First-principles data

hybrid DFT (HSE06) gives the Mn-In compound MnIn [P4/mmm] (remark: doubtful) an elastic stiffness constant C44 of 19.97 GPa, a Poisson's ratio (Voigt–Reuss–Hill average) of 0.294, a polycrystalline longitudinal elastic wave velocity vl of 3.724 km/s, a polycrystalline transverse sound velocity of 2.013 km/s and a θD from the mean sound velocity of 245.1 K.
DFT (PBEsol) predicts that Na2LiWO3F3 [R3] has an elastic stiffness constant C44 of 25.20 GPa, a max. Γ phonon freq. (computed cell) of 926.4 1/cm, a Poisson's ratio (Voigt–Reuss–Hill average) of 0.283, a polycrystalline longitudinal elastic wave velocity vl of 4.323 km/s, a polycrystalline transverse sound velocity of 2.379 km/s and a θD from the mean sound velocity of 339.9 K.
PET-MAD-S 1.6+D3(BJ) (machine-learned potential) gives Ac2S2Te [P-3m1] an elastic stiffness constant C44 of 28.72 GPa, a Poisson's ratio (Voigt–Reuss–Hill average) of 0.330, a polycrystalline longitudinal elastic wave velocity vl of 3.311 km/s, a polycrystalline transverse sound velocity of 1.668 km/s and a θD from the mean sound velocity of 174.9 K.
MACE-MPA-0 (machine-learned potential) gives titanium tantalum aluminum nitride (TiTaAlN) [P-6m2] an elastic stiffness constant C44 of 127.0 GPa, a Poisson's ratio (Voigt–Reuss–Hill average) of 0.268, a polycrystalline longitudinal elastic wave velocity vl of 6.521 km/s, a polycrystalline transverse sound velocity of 3.673 km/s and a θD from the mean sound velocity of 511.0 K.